Calculated properties

PET-OMat-S (machine-learned potential) gives Pd$_6$AuIn$_2$ (C2/m) a mean atomic volume of 16.7 Å³ per atom.

BLYP predicts that Co3Sn2S2 (R-3m) has a formation energy per atom of -0.22 eV per atom.

vdW-DF-C09 predicts that V2IrNi2Si4 (P3m1) (+2% uniaxial strain along [0001], other dimensions held) has a density of electronic states g(E) within roughly 0.2 eV on either side of the Fermi level of 0.563 states/eV per atom, a spin polarization around the Fermi energy of 42.02 % and a largest atomic spin magnetic moment of 0.650 μ_B.

HSE06 predicts that Ag$_2$B$_2$SSe$_3$ (C2) (C2 configuration, 50% heteroatomic pairs) has a unit-cell parameter a of 10.38 Å, a b of 5.791 Å, a length of lattice vector c of 5.629 Å, a ρ of 5.769 g/cc and a mean nearest-neighbour (NN) spacing of 2.147 Å.

PET-MAD-S 1.6 (machine-learned potential) predicts that Pb$_2$SnZnS$_4$ (P4/mmm) has a shear modulus (VRH average) of 23.85 GPa, an E$_{Hill}$ of 62.13 GPa, a C$_{11}$ of 88.24 GPa, a C$_{12}$ of 52.85 GPa, a C$_{13}$ of 22.24 GPa and a C$_{33}$ of 101.8 GPa.

rVV10 predicts that C$_4$H$_{16}$Cl$_6$N$_2$Pt (Immm) (under uniaxial strain of -2.4% in the [100] direction, other dimensions fixed) (remark: doubtful) has a direction-averaged hole mass m$_h$ (harmonic mean) of 4.817 m_e.

r2SCAN+rVV10 predicts that HfSSe (P63mc) has a C$_{13}$ of 8.70 GPa, a C$_{33}$ of 35.35 GPa, a C$_{44}$ of 7.43 GPa and an isotropic Poisson ratio (VRH) of 0.240.

HSE12s gives WSnPtS$_6$ (P3m1) a calculated E$_g$ of 0.00 eV.